Ruddlesden-Popper SnBa2O4, ε_[110] = +1%, uniaxial
functional: DFT-PBEsol
reciprocal of the direction-averaged inverse hole effective mass: 1.729 mₑ
median optical transition energy E_med: 8.074 eV
elastic strain energy: 0.657 meV per atom
uniaxial tensile stress (negative in compression): 1.466 GPa

CrMoSi2C4 in P3m1
functional: DFT-PBEsol
enthalpy of formation: 0.19 eV per atom

TiPt3Li2 intermetallic in No. 65
functional: BEEF-vdW
volume per atom: 14.3 Å³ per atom

LiLa2AuO2Se2 in P-4m2
functional: DFT-r2SCAN
reciprocal of the direction-averaged inverse hole effective mass: 0.556 mₑ